Computed values

## amorphous-phase Y2Si2O7, one Ne atom, at one cell's lowest site, centred 2.57 Å from the nearest atom of the undisturbed glass, closest contact Ne to O 2.63 Å, at rest
r2SCAN+rVV10 results
remark: a learned potential made the glass
highest harmonic vibrational wavenumber of the guest in the rigid glass: 150 cm⁻¹
2nd largest harmonic wavenumber of the guest species with the host immobilized: 140 cm⁻¹
harmonic vibrational frequency of the guest's 3rd highest mode with the glass atoms frozen: 50 cm⁻¹

## VN [P-6m2, hexagonal], Cd incorporated on the N sublattice (Cd_{N})
r²SCAN results
remark: a structure wasn't relaxed in its final electronic state
QTAIM atomic charge q(Cd): -0.19 e
local magnetic moment on Cd: 0.22 μ_B
trace of the relaxation volume tensor: 18.3 Å3
shortest Cd-V interatomic distance: 2.30 Å
shortest Cd-N interatomic distance: 2.65 Å

## amorphous In-Ga-O with In:Ga = 1:5, O atom (neighbours Ga at 1.83 Å (which has 4 O), Ga at 1.92 Å (5 O), Ga at 2.05 Å (5 O)), defect-free, quenched sample 1, 1 eV broadening, energy scale calibrated to ZnO's measured peak
LAK with a full core hole on r2SCAN geometries results
remark: such values missed their lab check; a learned potential made the glass
E_onset (O K-edge, σ = 0.25 Mb): 532.16 eV
O K-edge XAS centroid (528–548 eV): 538.76 eV
energy of the 1st of 2 peaks in the oxygen K-edge X-ray absorption spectrum: 534.4 eV
E_peak (O K-edge XAS, 2nd of 2 peaks): 540.7 eV

## c-BN, N on the B site (N_{B}), charge -1, spin 1/2, about Cs symmetry, nucleus: B with 4 N at 1.51 to 1.59 Å, 1.51 Å from the atom with the most spin
HSE06 results
remark: in a test radical the isotropic part was over 25% off the all-electron value
isotropic component of the boron-11 hyperfine interaction: -5.75 MHz
¹¹B anisotropic hyperfine constant b (A∥ = a + 2b): 2.23 MHz